Calculated properties

Q: What does r2SCAN+rVV10 give for Hf2Zr2O in P4/mmm?
A: The mass per unit volume is 10.08 g/cm^3, the energy above the lowest-energy combination of other phases is 54 meV per atom, the cohesive energy E_c is 6.83 eV per atom and the total density of states (TDOS) at E_F is 0.66 per eV per atom.

Q: What does GGA-PBEsol give for BiScO4 in P2/c, #13?
A: The volume per atom is 12.6 A^3/atom.

Task: estimate the r²SCAN result for Ni3PtGe4 in P21/m, #11.
Answer: mass per unit volume 9.74 g/cm^3, energy above the lowest-energy combination of other phases 4 meV per atom, cohesive energy E_c 4.71 eV per atom and total density of states (TDOS) at E_F 0.33 per eV per atom

Q: What does r²SCAN give for a neutral vacancy on the O sublattice in RbSr2Nb3O10 in P4/mbm, #127?
A: The change in total supercell magnetisation on introducing a vacancy is 0.00 Bohr magnetons.

Task: estimate the r2SCAN+rVV10 result for Tm3O4Cl in Cmcm, #63.
Answer: volume per atom 15.8 A^3/atom

Q: What does the Bethe-Salpeter equation (on r2SCAN's bands, from HSE06's gap) give for Ruddlesden-Popper Ba2SnO4 (gap: HSE06)?
A: The energy of the lowest optically active exciton (with E_g from HSE06) is 4.46 eV.

Task: estimate the DD-r2SCANH with spin-orbit coupling result for ScSbS3 in P21/m.
Answer: theoretical band gap 1.47 eV

Task: estimate the r2SCAN+rVV10 result for AgZn2GaS4 in I-42m, #121.
Answer: modulus of rigidity 27 GPa and Young's modulus E 74 GPa

Q: What does r²SCAN give for the (0001) surface of Rh2GaGe2 in P-3m1?
A: The surface energy per unit area is 0.98 J/m².

Q: What does DD-RSH-CAM give for Al2(CN2)3 in R-3c, #167?
A: The theoretical DD-RSH-CAM E_g(min. direct) − E_g(fundamental) is 0.02 eV.

Q: What does r²SCAN give for Al5Ti3N8 in R-3m, #166?
A: The volume per atom is 8.8 A^3/atom.

Q: What does HSE give for KCuO in I4/mmm, #139?
A: The formation energy is -1.02 eV per atom.